interstitial N at the coincidence interface of B20 CoSi(001) with TiN(001), one solute atom per 0.77 nm², matched at 4:9 surface cells, rotated by 0°, TiN strained by -2.4% and -2.4%; r2SCAN meta-GGA (remark: this method missed its lab check; an idealized interface, with no sites tried inside the TiN; the host has moments that may be an artifact; the interface was relaxed in a higher electronic state); change in ideal work of separation per segregant atom, Rice-Wang thermodynamic model, segregant on the CoSi fracture surface (negative if embrittling) 0.03 eV; change in interfacial work of separation ΔW_sep per area, solute on the CoSi side after fracture 0.01 J/m^2
β-Si3N4(0001) with 6.0 NH2 and 6.0 NH per nm², etch step (*N)2(*NH)Si(SH) + HF(g) → (*N)2SiF(SH) + *NH2 (HF breaking the Si-N back bond (to *NH)), 1.50 nm² cell; r²SCAN+rVV10; change in zero-point energy from the adsorbed reactant to the transition state 0.08 eV; zero-point vibrational energy (ZPVE) contribution to the transition state energy relative to isolated reactants 0.13 eV; zero-point vibrational energy (ZPVE) correction to the pre-reaction adsorption energy 0.06 eV; ZPE(product) − ZPE(separated reactants) 0.12 eV
gaseous GeF2(NH2)2, name: diaminodifluorogermane; B2GP-PLYP-D3(BJ)//ωB97X-D3(BJ) (remark: not checked against measurements); IP_vert 10.79 eV; ionization energy (adiabatic) 9.90 eV; EA_ad 0.10 eV; VDE (anion) 2.43 eV
an antiparallel bilayer of SnSe2 sliding from AbC AcB to AbC BaC stacking, at -2% biaxial strain, sites lettered from the bottom, anions in capitals; r²SCAN+rVV10 (remark: not checked against measurements); maximum interlayer shear stress 329 MPa; 2D stiffness coefficient C11 of a single layer 83.1 N/m; 2D stiffness coefficient C12 of a single layer 22.4 N/m
H interstitial in amorphous In-Ga-Zn-O (In:Ga:Zn = 1:3:2), 168-atom sample no. 8; HSE06 + transition-state theory with r²SCAN prefactors (remark: a learned potential made the glass; the activation energy is too high, to judge by measurements); effective activation energy of defect diffusion, charge state +1, 100 to 400 °C 1.14 eV; log D0 (base 10, D0 in cm²/s) from the Arrhenius relation D = D0 exp(-Ea/kT), q = +1, 100 to 400 °C -1.6
bare Si(100), with buckled dimers (p(2×2)) versus amorphous Si2N2O with 1.7 NH2, 3.4 OH and 3.4 NH per nm², initial uptake of methylsilane with no inhibitor, precursor at 10 Pa; transition-state theory on HSE06-D3(BJ)//r²SCAN+rVV10 (no better than guessing on published processes) (remark: r2SCAN+rVV10 missed its lab check on sticking probabilities; first steps on ideal surfaces, not a film's selectivity; one patch of a glass that a learned potential made; the limits are for a further step that takes 1 s or no time; the slab has a lower form; this approach missed its lab check on selectivity; uptake on bare Si may be too low); log10 relative uptake rate (bare Si vs. Si₂N₂O, 600 °C, lower limit) 6.3; upper limit of log10 selectivity (ratio of uptake rates) for bare Si over Si₂N₂O at 600 °C 7.4
GaN (P63mc) with Se on 1.39% of the N sites (6.1×10²⁰ cm⁻³), periodic array of neutral dopants, at the undoped r2SCAN lattice, no spin-orbit coupling; LAK on r²SCAN geometries (remark: not checked against measurements); electron Fermi energy (EF − Ec) with the donors replaced by host atoms and their electrons compensated by jellium 0.931 eV
a-InGaZnO (In:Ga:Zn = 5:1:3), O atom (neighbours In at 2.07 Å (which has 5 O), In at 2.09 Å (6 O), In at 2.20 Å (6 O); 3.6 Å from the defect) at an O vacancy (charge 0; the missing O was bonded to 2 In, 1 Ga and 1 Zn; nearest metals In at 1.6 Å, In at 2.0 Å, Zn at 2.5 Å, Ga at 2.8 Å and Zn at 3.6 Å); LAK on r²SCAN geometries (remark: such values missed their lab check; a learned potential made the glass); ¹⁷O quadrupolar coupling constant C_Q 2.96 MHz; electric-field-gradient (EFG) asymmetry η 0.58
F_O in amorphous In-Ga-Zn-O (In:Ga:Zn = 2:1:1), at an O site originally bonded to In at 2.02 Å, In at 2.06 Å, In at 2.12 Å; r2SCAN meta-GGA (remark: a learned potential made the glass; not checked against measurements; one site in one model); V_O filling energy per ½F₂ (charge 0 vacant, +1 occupied, εF at the CBM, negative if energy is released) -4.33 eV; V_O filling energy per ½F₂ (charge +2 vacant, +1 occupied, εF at the CBM, negative if energy is released) -4.51 eV
gas-phase dissociative electron attachment e⁻ + SnMe2(NH2) → SnMe(NH2)⁻ + CH3; r²SCAN-D4//ωB97X-D3(BJ) (remark: not checked against measurements); thermodynamic threshold (T = 0 K) 0.72 eV
gas-phase reaction SnMe4 + NH3 → SnMe3(NH2) + CH4; ωB97M(2)//PBE0-D3(BJ) (remark: not checked against measurements; the barrier from the reactants' complex may be much higher); ΔH‡ (298 K), one step, relative to separated reactants 176.8 kJ mol⁻¹
Si₃H₈* → SiH₃SiH₂SiH₂* + H* on the Ni/Si-terminated NiSi(010) surface (lattice parameters b < a < c); optB88-vdW//rev-vdW-DF2 (remark: not checked against measurements; an adsorbate has partly split); reaction energy at infinite separation of the adsorbed species -0.49 eV
titanium trialuminide (I4/mmm, tetragonal), (103) facet, outer planes as cut: Ti/Al/Al/Al at depths of 0.0/0.6/1.1/1.7 Å, axes: 3.8 × 3.8 × 8.6 Å; optB88-vdW//rev-vdW-DF2 (remark: not checked against measurements); work function φ 3.5 eV
a-Al₂O₃ with a surface OH coverage of 7.2 per nm², full inhibitor layer of (3-aminopropyl)triethoxysilane (bound by APTES + OH* → SiC9H22NO3* + H2O), 1.11 nm² cell, 2.7 molecules per nm²; r²SCAN+rVV10 (remark: another form of the layer is likelier; one patch of a glass that a learned potential made; some protons have moved; the full layer is unfavourable at 200 °C and 100 Pa; the slab has a lower form); widest pinhole diameter upon removal of the most weakly adsorbed molecule 2.7 Å; A_vdW/A_surface, with A_vdW the area covered by the molecules' van der Waals spheres 1; diameter of the widest gap between adsorbed molecules 0.3 Å; mean molecular height above the surface, measured to the topmost atom 8.0 Å
reaction Ru(cymene)(chd)* → Ru(cyclo[CH2CHCHCHCHCH])(cymene)* + H* on Ru(0001) precovered with 5.7 NH per nm², 1.59 nm² cell, chd: 1,3-cyclohexadiene, cymene: p-cymene; optB88-vdW//rev-vdW-DF2 (remark: the same calculation in rev-vdW-DF2 missed its lab check on clean surfaces' barriers); forward barrier Ea,fwd, referenced to the adsorbed reactant 1.04 eV
gas-phase reaction Al(iPr-amd)Cl2 → Al(CH3)Cl2 + CH3CH(CH3)NCNCH(CH3)CH3, iPr-amd: N,N'-diisopropylacetamidinate; PBE0-D3(BJ) (remark: a bond opens before this saddle, over an unknown barrier); absolute value of the TS imaginary frequency 421 cm⁻¹; breaking C–C bond length in the transition state 2.078 Å; dTS(Al-N), breaking bond 1.834 Å; r(Al···C) of the newly forming bond in the transition structure 2.072 Å
isolated neutral Ge–Mo atom pair, lowest electronic state found; scalar-relativistic r²SCAN; HOMO eigenvalue at an interatomic distance of 0.3 Å -1.37 eV; HOMO eigenvalue at an interatomic distance of 0.35 Å -4.04 eV; HOMO eigenvalue at an interatomic distance of 0.4 Å -4.40 eV; HOMO eigenvalue at an interatomic distance of 0.45 Å -4.29 eV; HOMO eigenvalue at an interatomic distance of 0.5 Å -3.91 eV; HOMO eigenvalue at an interatomic distance of 0.6 Å -5.10 eV
Si(100)-(2×1) with coadsorbed NH₂ and H (one pair per dimer, all NH₂ along one edge of the dimer row), band of the Si-H stretch of SiH bonded to three Si (3 modes per cell) at the reacting site after the step N-H* + HfCl4 → N-HfCl3* + HCl, 1.2 nm² cell; rev-vdW-DF2 (remark: the product may have lower forms); intensity-weighted mean harmonic frequency 2097 cm⁻¹
BaGaGe (P63/mmc), r2SCAN structure; r²SCAN+SOC; average carrier speed at the Fermi level 4.89 ×10⁵ m/s
Hf₀.₅Zr₀.₅O₂ in the tetragonal P42/nmc structure with Sc replacing 6.25% of the cations, charge-balanced by vacancies on 1.56% of the O sites, clamped to the polar phase's (111) plane at -3% biaxial strain, in its own lowest orientation, one quasi-random Hf15Zr15Sc2O63 cell; r²SCAN+rVV10 (remark: the tetragonal cell is distorted, and is tetragonal only on average); unit-cell volume per cation site 34.03 Å3; mean biaxial stress (tension positive) 0.1 GPa
nickel monoaluminide (Pm-3m, cubic), substitutional Co on the Al sublattice at an anti-phase boundary on (110), with a shift of 1/2[1-11], after sliding sideways from the ideal structure; r2SCAN meta-GGA (remark: not checked against measurements); segregation energy at the site closest to the fault plane (negative = bound) -0.156 eV
Ga₂O₃ in the amorphous phase, O atom (bonded to 4 Ga; to 3 Ga without the defect; 2.76 Å from the defect) at an O vacancy (charge +2; the missing O was bonded to 3 Ga; nearest metals Ga at 1.7 Å, Ga at 2.0 Å, Ga at 2.0 Å, Ga at 3.0 Å and Ga at 3.5 Å); r2SCAN meta-GGA (remark: such values missed their lab check; a learned potential made the glass; includes a lasting rearrangement of the glass); ¹⁷O quadrupolar coupling constant C_Q -3.53 MHz; electric-field-gradient (EFG) asymmetry η 0.39
loss of PF₃ from RuH(PF₃) to give RuH in the gas phase; ωB97M-V//ωB97X-D3(BJ) (remark: not checked against measurements); bond dissociation energy at 0 K 1.93 eV
Pt grown pseudomorphically on Pd(100), 2 monolayers; r²SCAN+rVV10 (remark: the program warned about an electronic state; the slab's magnetism may be an artefact); work function Φ 5.86 eV; minimum interatomic distance between the first monolayer and substrate Pd 2.76 Å; mean Bader charge per first-layer atom -0.01 e; abs(μ_spin) per atom (Hirshfeld, top layer) 0.34 Bohr magnetons; surface-layer d-band centre with respect to the Fermi level -2.27 eV